According to rev-vdW-DF2, HfTaIn4 (space group P4/mmm) (+2% biaxial strain in the (001) plane, other dimensions held) has a D(E) averaged from about 0.2 eV below to about 0.2 eV above E$_F$ of 0.522 states/eV per atom, an E$_{strained}$ − E$_{unstrained}$ of 10.52 meV per atom and an average of the two in-plane principal stresses (tension taken as positive) of 3.483 GPa.
At the DFT (LDA) level, rhombohedral manganese (Mn) (space group R-3m) (under 15 GPa pressure) shows a D(E) averaged from about 0.2 eV below to about 0.2 eV above E$_F$ of 1.278 states/eV per atom and a Fermi velocity averaged over the Fermi surface of 3.221 10⁵ m/s.
At the DFT (r2SCAN) level, orthorhombic AlBaLi$_2$S$_4$ (space group I222) shows a D(E) averaged from about 0.2 eV below to about 0.2 eV above E$_F$ of 1.023 states/eV per atom.
According to optB88-vdW, cubic AgCu$_4$Sr (space group F-43m) (at the lattice parameters of SrPd$_4$Ag) has a D(E) averaged from about 0.2 eV below to about 0.2 eV above E$_F$ of 0.509 states/eV per atom.
At the rev-vdW-DF2 level, La6As3P (space group Cm) shows a D(E) averaged from about 0.2 eV below to about 0.2 eV above E$_F$ of 0.797 states/eV per atom.
At the hybrid DFT (HSE06) level, cubic Al$_2$NiPt (space group Fm-3m) shows a D(E) averaged from about 0.2 eV below to about 0.2 eV above E$_F$ of 0.287 states/eV per atom and a Fermi velocity averaged over the Fermi surface of 10.63 10⁵ m/s.
At the DFT (r2SCAN) level, orthorhombic NV$_2$Zr (space group Cmmm) shows a D(E) averaged from about 0.2 eV below to about 0.2 eV above E$_F$ of 0.964 states/eV per atom and a Fermi velocity averaged over the Fermi surface of 2.081 10⁵ m/s.
According to revTPSS, orthorhombic ScTa$_5$ (space group Cmmm) has a D(E) averaged from about 0.2 eV below to about 0.2 eV above E$_F$ of 1.465 states/eV per atom.
At the DFT (PBEsol) level, trigonal AlCo$_2$Si$_2$ (space group P-3m1) shows a D(E) averaged from about 0.2 eV below to about 0.2 eV above E$_F$ of 0.293 states/eV per atom, an unscreened plasma energy averaged over polarisation directions of 4.474 eV, a ħω_p,ab of 4.783 eV, a Drude plasma frequency for light polarized along c of 3.780 eV, a direction-averaged ρλ of 14.01 10⁻¹⁶ Ω m² and an ab-plane ρ × λ of 12.03 10⁻¹⁶ Ω m².
At the r²SCAN+SOC level, cubic AlMnPtRu (space group F-43m) shows a D(E) averaged from about 0.2 eV below to about 0.2 eV above E$_F$ of 0.526 states/eV per atom, a largest atomic spin magnetic moment of 3.696 μB and a maximum absolute local orbital moment of 0.038 μB.
At the DFT (r2SCAN) level, cubic NiRhV$_6$ (space group Pm-3) shows a D(E) averaged from about 0.2 eV below to about 0.2 eV above E$_F$ of 1.002 states/eV per atom.
According to DFT (PBEsol), tetragonal IrNb$_2$Pt$_5$ (space group I4/mmm) (under uniaxial strain of -3% in the [100] direction) has a D(E) averaged from about 0.2 eV below to about 0.2 eV above E$_F$ of 0.934 states/eV per atom, an E$_{strained}$ − E$_{unstrained}$ of 16.79 meV per atom and a uniaxial stress σ (positive in tension) of -12.43 GPa.
At the mBEEF level, trigonal SeZr$_2$ (space group P-3m1) shows a D(E) averaged from about 0.2 eV below to about 0.2 eV above E$_F$ of 0.330 states/eV per atom and a Fermi velocity averaged over the Fermi surface of 2.929 10⁵ m/s.
At the MS-B86bl level, WSn2S2Se4 (space group P3m1) shows a D(E) averaged from about 0.2 eV below to about 0.2 eV above E$_F$ of 0.227 states/eV per atom.
According to hybrid DFT (HSE06), cubic InPd$_3$ (space group Pm-3m) (under uniaxial strain of -1.6% in the [110] direction) has a D(E) averaged from about 0.2 eV below to about 0.2 eV above E$_F$ of 0.453 states/eV per atom, a Fermi velocity averaged over the Fermi surface of 5.696 10⁵ m/s, an E$_{strained}$ − E$_{unstrained}$ of 1.305 meV per atom and a uniaxial stress σ (positive in tension) of -1.568 GPa.
At the DFT (LDA) level, orthorhombic CuGaV$_4$ (space group Cmmm) shows a D(E) averaged from about 0.2 eV below to about 0.2 eV above E$_F$ of 1.407 states/eV per atom.